Computed values

Mo1 S5 Se3 Sn3 in Cm by SevenNet-0 (machine-learned potential) (remark: without LO-TO splitting) → highest phonon wavenumber at q = 0 (without LO–TO splitting) 275 cm⁻¹
F6 Pt1 Sr1 in Fm-3m, +4.5% isotropic strain within the (001) plane by r2SCAN (remark: doubtful) → me* 1.94 m₀
Ag4 Mg5 Tl1 in P4/mmm, +1.5% isotropic strain within the (001) plane by r2SCAN (remark: doubtful) → strain energy 3.184 meV atom⁻¹
N2 O5 Zr4 in I4cm, -2% isotropic strain within the (110) plane by PBEsol → V/N 11.5 Å^3/atom
Au1 Br4 Tl1 in C2/m by PBE0 → calculated Eg 2.45 eV
MgFePd6 in P4/mmm by PBEsol+SOC → electronic DOS in a window of about ±0.2 eV centered on the Fermi energy 0.899 states/eV per atom, maximum atom-resolved spin moment 3.174 μB, largest orbital moment magnitude on any atom 0.058 μB
Pt2 Sc1 Zn1 in Fm-3m by PBEsol → electronic DOS in a window of about ±0.2 eV centered on the Fermi energy 0.540 states/eV per atom, ⟨vF⟩ 6.584 10⁵ m/s
La1 Y4 in R-3m by PET-OMat-S (machine-learned potential) → elastic constant C44 15.72 GPa, ν (Hill average) 0.280, aggregate compressional wave velocity VP 3.389 km s⁻¹, vt (polycrystal) 1.874 km s⁻¹, ΘD (elastic) 193.1 K
Cd1 Ni1 O2 in Pmmm, lattice fixed to that of MgNiO2 by r2SCAN → magnetic moment per atom 0.00 μB/atom
Co5 Cu1 in Cmmm, +2.25% isotropic strain within the (100) plane by optB88-vdW → electronic DOS in a window of about ±0.2 eV centered on the Fermi energy 1.084 states/eV per atom, degree of spin polarisation around EF -69.77 %, maximum atom-resolved spin moment 1.667 μB
Br3 Rb1 V1 in P63/mmc, +1.5% [1-100] uniaxial strain by PBEsol → magnetic moment per atom 0.60 μB/atom
As1 Cr1 Pt6 in P4/mmm by HLE17 → magnetic moment per atom 0.56 μB/atom
Al1 Co1 Cu1 Ru1 in P4mm, under +4.5% shear between [001] and [110] by LDA → magnetic moment per atom 0.36 μB/atom
Ag1 C2 N2 Na1 in R-3m by LAK → absorption edge at α = 10 μm⁻¹ 3.014 eV, power reflection coefficient at 589 nm 10.30 %, RI at 589 nm 1.945, extinction coefficient κ (λ = 589 nm) 0.000, RI at 193 nm 1.695, extinction coefficient κ (λ = 193 nm) 0.417
C2 Mo1 in P6/mmm, lattice fixed to that of MoB2 by N12-SX → calculated Eg 0.00 eV
Cr3GaC2 in P63/mmc by r2SCAN (remark: doubtful: it includes the strain energy of another functional's geometry) → ΔHf 0.00 eV per atom
Ag4 Sb1 Sn1 in P4mm by SevenNet-l3i5 (machine-learned potential) → lowest optical phonon frequency at Γ (imaginary shown as negative) 35.03 cm⁻¹
Lu2 Se1 Sn1 in R-3m by HSE06 → electronic DOS in a window of about ±0.2 eV centered on the Fermi energy 0.203 states/eV per atom, ⟨vF⟩ 6.225 10⁵ m/s, shear modulus (VRH average) 33.13 GPa, Young's modulus (Voigt–Reuss–Hill average) 83.56 GPa, elastic constant C11 88.29 GPa, elastic constant C12 38.08 GPa
Ag2 Ge1 Mg1 Se4 in P1 by sX-LDA (remark: doubtful: it includes the strain energy of another functional's geometry) → total-energy difference E − E(ordered I-4) 25.68 meV atom⁻¹
Hf2CoIn in P4/mmm by PBEsol → compression modulus 124 GPa
P1 Si1 Ti1 in P4/nmm by TPSS → electronic DOS in a window of about ±0.2 eV centered on the Fermi energy 0.354 states/eV per atom
Cd2HgZnS4 in Pm by SevenNet-l3i5+D3(BJ) (machine-learned potential) → V/N 23.9 Å^3/atom
Co1 Ni3 in P-6m2, +0.5% isotropic strain within the (0001) plane by N12 → ⟨vF⟩ 2.258 10⁵ m/s, degree of spin polarisation around EF -79.38 %, maximum atom-resolved spin moment 1.627 μB, strain energy 0.476 meV atom⁻¹, mean biaxial stress (tension positive) 1.994 GPa [experiment: unstrained Co1 Ni3 (Fm-3m): ordered moment 1.9 μB (for Co, neutron diffraction)]
SiC in P3m1, +2.25% shear strain between [11-20] and [0001] by GFN1-xTB (tight binding) → reciprocal of the direction-averaged inverse hole effective mass 0.917 m₀, strain energy 2.060 meV atom⁻¹, shear stress τ 2.595 GPa [experiment: SiC (6H, P63mc): hole mass 1 m_e (p-type, Hall measurements)]